When LaNi2Zn (Pnma, No. 62) is calculated with DFT (PBE), the volume is 17.7 Å³ per atom.